We ran r²SCAN on Ir₂Ga₉ in Pc and found that its C11 is 212 GPa, its C12 is 74.1 GPa, its C13 is 46.0 GPa, its C22 is 205 GPa, its C23 is 78.1 GPa and its C33 is 190 GPa.

When Mn₁₀Ge₃Si₃ in P6̄2m is calculated with r²SCAN, the C11 is 254 GPa, the C12 is 119 GPa, the C13 is 33.3 GPa, the C33 is 290 GPa and the C44 is 63.9 GPa.

When SrPdAl₃ in I4mm is calculated with r²SCAN, the C11 is 130 GPa, the C12 is 25.6 GPa, the C13 is 59.3 GPa, the C33 is 118 GPa, the C44 is 44.0 GPa and the C66 is 33.5 GPa.

When ZrMnP in Pnma is calculated with r²SCAN, the C11 is 298 GPa, the C12 is 123 GPa, the C13 is 72.2 GPa, the C22 is 283 GPa, the C23 is 94.6 GPa and the C33 is 277 GPa.

We ran r²SCAN on Zr₅Ga₂C₃ in R3̄m and found that its C11 is 311 GPa, its C12 is 77.6 GPa, its C13 is 75.2 GPa, its C33 is 249 GPa, its C44 is 96.7 GPa and its C14 is 0.5 GPa.

We ran r²SCAN on Zr₆NiRu₅ in Immm and found that its C11 is 279 GPa, its C12 is 114 GPa, its C13 is 146 GPa, its C22 is 316 GPa, its C23 is 114 GPa and its C33 is 280 GPa.

When Na₂CuCrF₇ in Pnma is calculated with r2SCAN+U, the C11 is 83.9 GPa, the C12 is 33.3 GPa, the C13 is 39.6 GPa, the C22 is 98.7 GPa, the C23 is 22.3 GPa and the C33 is 91.2 GPa.

We ran r2SCAN+U on Ba₂FeV₂O₉ in P2₁/m and found that its C46 is -2.9 GPa.

When SrCo2Al9 in P6/mmm is calculated with r²SCAN, the C11 is 173 GPa, the C12 is 57.6 GPa, the C13 is 44.9 GPa, the C33 is 180 GPa and the C44 is 78.0 GPa.

We ran r²SCAN on Pd₄AuZn₃ in P4/mmm and found that its C11 is 217 GPa, its C12 is 119 GPa, its C13 is 147 GPa, its C33 is 190 GPa, its C44 is 77.8 GPa and its C66 is 60.4 GPa.

We ran r2SCAN+rVV10 on LiH₄IO₆·H₂O in P1̄ and found that its C11 is 53.6 GPa, its C12 is 24.2 GPa, its C13 is 25.0 GPa, its C22 is 58.2 GPa, its C23 is 33.8 GPa and its C33 is 77.2 GPa.

We ran r²SCAN on TaNiSi in Pnma and found that its C44 is 151 GPa, its C55 is 94.7 GPa and its C66 is 106 GPa.